Computed values

| Formula | Space group | Functional | Result |
|---|---|---|---|
| C17H14CuN5S | P-1 | r2SCAN+rVV10 | magnitude of C_Q(S) 36.0 MHz; highest pure quadrupole resonance frequency of sulfur 18.1 MHz |
| B2 HfOs | - | DFT-r2SCAN | interband imaginary permittivity ε″ at 3 eV 26; interband imaginary permittivity ε″ at 5 eV 14 |
| GePO3F | P2_1/c, monoclinic | r2SCAN+SOC | valence-band spin-splitting energy 0.00 meV; valence-band spin-splitting strength α_v 0.00 eV Å; spin splitting of the conduction band 0.00 meV; linear spin-splitting coefficient of the conduction band 0.00 eV Å |
| Ag3Te2 | P-42_1m, tetragonal | r2SCAN+rVV10 | NN Ag–Te separation 2.81 Å |